First-principles data

Q: What does r²SCAN+rVV10 give for Ga₂VO₄ (space group Imma)?
A: The mean atomic volume is 10.3 Å3/atom.